DFT results

We ran r2SCAN+U on Ca$_2$CoPdO$_5$ [Cmc2$_1$] and found that its volume is 12 Å3/atom.